At the DFT-r2SCAN level, a W substitutional on In in zinc-blende indium monophosphide [F4̄3m] (charge +1, 2 unpaired electrons) shows a W–P distance to the 4 nearest P neighbors of 2.37 Å and a k_stretch(W–P) for the 4 nearest P atoms of 9.5 eV/Å².